We ran PBEsol (partly with r2SCAN force constants) + T-matrix and Boltzmann transport on Mg on C's site in 4H-SiC [P63mc] (4H polytype, quasi-cubic (k) C site, charge +2, 2 unpaired electrons, Mg relaxed off the site, no free-carrier scattering, 1e20 defects/cm³, averaged over directions) (remark: the same calculation in r2SCAN missed its lab check on dopants that give free carriers; leaves out scattering by the defect's spin or reorientation; may not be converged in the phonon mesh; from a small supercell, whose images affect the defect strongly) and found that its κ_lat at 300 K with the defects modeled as pure mass disorder is 386 W/mK.